Computed values

a bilayer of α-In2Se3-type In2S3 (fourfold side down) on α-In2Se3-type In2S3 (fourfold side up) in AcBbA AbBcA stacking, under a vertical pressure of 8 GPa, sites lettered from the bottom, anions in capitals; LDA (remark: not checked against measurements; a layer's own planes slip at some shifts, so it may keep its form only by symmetry); energy (enthalpy) relative to AcBbA BcCaB stacking 566.97 meV per unit cell; vertical distance between the nearest atomic planes of adjacent layers 3.024 Å